Calculated properties

PBEsol predicts that CdMg3S2Se2 [Cmm2] has a Debye temperature derived from elastic moduli of 251.9 K.

PBEsol predicts that Li2NbBiO6 [R-3] has a Debye temperature derived from elastic moduli of 525.3 K.

PBEsol gives RuGeO4 [Cmmm] a Debye temperature derived from elastic moduli of 634.7 K.

PET-OMat-S+D3(BJ) (machine-learned potential) gives ordered Mg0.4Cd0.4Hg0.2Se [C2] a Debye temperature derived from elastic moduli of 183.4 K.

PBEsol gives ordered Mg0.5Zn0.5O [P4/mmm] a Debye temperature derived from elastic moduli of 656.2 K.

PBEsol gives CdSnSb2 [P3m1] a Debye temperature derived from elastic moduli of 142.7 K.

r2SCAN predicts that Ga2ScInO6 [R3] has a Debye temperature derived from elastic moduli of 564.4 K.

PBE predicts that Bi2TaSbO8 [Immm] has a Debye temperature derived from elastic moduli of 369.5 K.

PET-MAD-S 1.6 (machine-learned potential) gives Pb2Si4C5Ge [Pm] a Debye temperature derived from elastic moduli of 492.0 K.

MACE-MPA-0 (machine-learned potential) gives L10 CuNi [P4/mmm] a Debye temperature derived from elastic moduli of 396.3 K.

rigid-ion Morse (force field) predicts that ordered Mg0.5Zn0.5SiO3 [C2/c] has a Debye temperature derived from elastic moduli of 591.2 K.

PBE predicts that Ni3GeSi2 [Pmmn] has a Debye temperature derived from elastic moduli of 416.8 K.

PBE gives CaCdF4 [Pmmn] a Debye temperature derived from elastic moduli of 371.4 K.

PBEsol predicts that CoCuSn2 [P-3m1] has a Debye temperature derived from elastic moduli of 302.2 K.

PBE gives In2PSb [R-3m] a Debye temperature derived from elastic moduli of 206.0 K.

PBE gives ordered Sn0.25Ge0.75S0.5Te0.5 [Pm] a Debye temperature derived from elastic moduli of 198.0 K.

SevenNet-0 (machine-learned potential) gives GaScAl2O6 [R3] a Debye temperature derived from elastic moduli of 714.2 K.

MACE-MPA-0 (machine-learned potential) predicts that SnSi [F-43m] has a Debye temperature derived from elastic moduli of 268.3 K.

PBEsol gives ordered Hf0.5Ti0.5N [P-6m2] a Debye temperature derived from elastic moduli of 602.8 K.

When MgSiO3 (enstatite, Pbca) is measured, the Debye temperature is 731 K (from elastic constants, from room-temperature mean sound velocity). PBEsol gives LiNbO3-type magnesium metasilicate a Debye temperature derived from elastic moduli of 996.2 K.

MACE-MPA-0 (machine-learned potential) gives ordered Si1.5Sn0.25Ge0.25C [P1] a Debye temperature derived from elastic moduli of 516.8 K.

PBEsol predicts that ordered Na0.5Li0.5TaO3 [R3] has a Debye temperature derived from elastic moduli of 496.4 K.

PBE predicts that ZnInAlS4 [R3m] has a Debye temperature derived from elastic moduli of 324.9 K.

MACE-MPA-0 (machine-learned potential) predicts that TiSnGeSiO8 [P1] has a Debye temperature derived from elastic moduli of 265.8 K.

PET-OMat-S (machine-learned potential) predicts that ordered MnSb0.75As0.25 [P-6m2] has a Debye temperature derived from elastic moduli of 284.2 K.

MACE-MPA-0 (machine-learned potential) predicts that Si3Ge [P-4m2] has a Debye temperature derived from elastic moduli of 460.5 K.

PET-OMAD-S (machine-learned potential) gives Zn3Ag5 [Amm2] a Debye temperature derived from elastic moduli of 231.0 K.

PET-MAD-S 1.6 (machine-learned potential) gives Mg2CuAuF6 [Fm-3m] a Debye temperature derived from elastic moduli of 374.3 K.

r2SCAN predicts that ordered Al2Sn0.5Si0.5O5 [Amm2] has a Debye temperature derived from elastic moduli of 745.3 K.

PBEsol predicts that VTaC2 [P4/mmm] has a Debye temperature derived from elastic moduli of 706.3 K.

PBEsol gives In4AsPSb2 [Pm] (remark: doubtful) a Debye temperature derived from elastic moduli of 221.2 K.

PBEsol gives ordered K0.5Na0.5Ta0.5Nb0.5O3 [Pmmm] a Debye temperature derived from elastic moduli of 640.3 K.